* rutile O2Ti, iron-on-titanium substitution (FeTi), charge +1, spin 3/2, about C2v symmetry, nucleus: O with 3 Ti at 1.93 to 1.98 Å, 3.49 Å from the atom with the most spin, mean of 2 alike: HSE06 (remark: this charge is never the stable one; the ground state is unsure) ¹⁷O principal hyperfine coupling constant (smallest in magnitude) 0.28 MHz, principal component of A(¹⁷O) with the second-largest magnitude -0.40 MHz, principal component of A(¹⁷O) with the largest absolute value -1.20 MHz, core contribution to the ¹⁷O Fermi contact term 0.22 MHz
* alpha-Al2O3, vacancy–chlorine complex (VAl–ClO), charge -1, spin 1/2, about C1 symmetry, nucleus: O with 3 Al at 1.88 to 1.95 Å, with the most spin: HSE06 ¹⁷O principal hyperfine coupling constant (smallest in magnitude) 62.9 MHz, principal component of A(¹⁷O) with the second-largest magnitude 63.3 MHz, principal component of A(¹⁷O) with the largest absolute value -301 MHz, core contribution to the ¹⁷O Fermi contact term 102 MHz
* cubic C (Fd-3m), substitutional oxygen atom (OC), charge -1, spin 1/2, about Cs symmetry, nucleus: O with 2 C at 1.39 Å, part of the defect, 2.03 Å from the atom with the most spin: HSE06 ¹⁷O principal hyperfine coupling constant (smallest in magnitude) -16.4 MHz, principal component of A(¹⁷O) with the second-largest magnitude -24.7 MHz, principal component of A(¹⁷O) with the largest absolute value -64.0 MHz, core contribution to the ¹⁷O Fermi contact term 14.7 MHz
* α-quartz SiO2 (P3221), C on O's site next to interstitial H, charge 0, spin 1/2, about C1 symmetry, nucleus: O with 2 Si at 1.61 to 1.62 Å, 2.85 Å from the atom with the most spin: HSE06 ¹⁷O principal hyperfine coupling constant (smallest in magnitude) 0.66 MHz, principal component of A(¹⁷O) with the second-largest magnitude 0.70 MHz, principal component of A(¹⁷O) with the largest absolute value -9.91 MHz, core contribution to the ¹⁷O Fermi contact term 2.67 MHz
* monoclinic HfO2 (P21/c), silicon–nitrogen complex (SiHf–NO), charge 0, spin 1/2, on the O site with 4 Hf at a mean 2.20 Å, about C1 symmetry, nucleus: O with 3 Hf at 2.03 to 2.11 Å, 2.62 Å from the atom with the most spin: HSE06 (remark: this charge is never the stable one) ¹⁷O principal hyperfine coupling constant (smallest in magnitude) -1.04 MHz, principal component of A(¹⁷O) with the second-largest magnitude -1.44 MHz, principal component of A(¹⁷O) with the largest absolute value -7.06 MHz, core contribution to the ¹⁷O Fermi contact term 1.28 MHz
* wurtzite ZnO (P63mc), N on O's site next to a vacancy of Zn, charge +1, spin 1, about C1 symmetry, nucleus: O with 4 Zn at 1.94 to 1.98 Å, 3.34 Å from the atom with the most spin: HSE06 ¹⁷O principal hyperfine coupling constant (smallest in magnitude) -2.32 MHz, principal component of A(¹⁷O) with the second-largest magnitude -2.41 MHz, principal component of A(¹⁷O) with the largest absolute value -6.32 MHz, core contribution to the ¹⁷O Fermi contact term 0.93 MHz
* monoclinic ZrO2 (P21/c), Cu on Zr's site, charge -2, spin 1/2, about C1 symmetry, nucleus: O with 1 Cu at 2.10 Å and 3 Zr at 2.14 to 2.26 Å, 2.1 Å from the atom with the most spin: HSE06 ¹⁷O principal hyperfine coupling constant (smallest in magnitude) -29.1 MHz, principal component of A(¹⁷O) with the second-largest magnitude -29.2 MHz, principal component of A(¹⁷O) with the largest absolute value -64.5 MHz, core contribution to the ¹⁷O Fermi contact term 9.04 MHz
* monoclinic HfZrO4 (hafnium zirconium oxide) (Pc), oxygen self-interstitial (O_i), polar orthorhombic phase, Hf and Zr in alternate (001) planes, charge +1, spin 1/2, about C1 symmetry, nucleus: O with 1 O at 1.31 Å, 2 Zr at 2.15 to 2.22 Å and 1 Hf at 2.86 Å, part of the defect, 1.31 Å from the atom with the most spin: HSE06 (remark: this charge is never the stable one) ¹⁷O principal hyperfine coupling constant (smallest in magnitude) 32.5 MHz, principal component of A(¹⁷O) with the second-largest magnitude 36.7 MHz, principal component of A(¹⁷O) with the largest absolute value -165 MHz, core contribution to the ¹⁷O Fermi contact term 54.2 MHz
* cubic In2O3, fluorine interstitial defect (F_i), charge 0, spin 1/2, about C1 symmetry, nucleus: O with 3 In at 2.11 to 2.27 Å and 1 F at 2.26 Å, with the most spin: HSE06 ¹⁷O principal hyperfine coupling constant (smallest in magnitude) 78.0 MHz, principal component of A(¹⁷O) with the second-largest magnitude 78.6 MHz, principal component of A(¹⁷O) with the largest absolute value -310 MHz, core contribution to the ¹⁷O Fermi contact term 112 MHz
* Si2N2O (Cmc21), Zn on Si's site, charge 0, spin 1, about C1 symmetry, nucleus: O with 2 Si at 1.61 to 1.64 Å, 2.66 Å from the atom with the most spin: HSE06 ¹⁷O principal hyperfine coupling constant (smallest in magnitude) -3.23 MHz, principal component of A(¹⁷O) with the second-largest magnitude -3.35 MHz, principal component of A(¹⁷O) with the largest absolute value -8.82 MHz, core contribution to the ¹⁷O Fermi contact term 1.33 MHz
* monoclinic InGaZnO4 (indium gallium zinc oxide) (P2/m), vacancy–lithium complex (VO–LiZn), Ga and Zn ordered in rows, charge 0, spin 1/2, on the O site with 3 In and 1 Zn at a mean 2.12 Å, about Cs symmetry, nucleus: O with 1 Zn at 2.03 Å and 3 In at 2.13 to 2.19 Å, 3.94 Å from the atom with the most spin: HSE06 (remark: this charge is never the stable one) ¹⁷O principal hyperfine coupling constant (smallest in magnitude) -68.6 MHz, principal component of A(¹⁷O) with the second-largest magnitude -70.0 MHz, principal component of A(¹⁷O) with the largest absolute value -103 MHz, core contribution to the ¹⁷O Fermi contact term 7.52 MHz
* tetragonal HfO4Si (I41/amd), oxygen divacancy (VO–VO), charge +1, spin 1/2, about C2v symmetry, nucleus: O with 1 Si at 1.63 Å and 2 Hf at 2.14 to 2.22 Å, 3.51 Å from the atom with the most spin, mean of 4 alike: HSE06 ¹⁷O principal hyperfine coupling constant (smallest in magnitude) -2.45 MHz, principal component of A(¹⁷O) with the second-largest magnitude -2.51 MHz, principal component of A(¹⁷O) with the largest absolute value -7.35 MHz, core contribution to the ¹⁷O Fermi contact term 1.10 MHz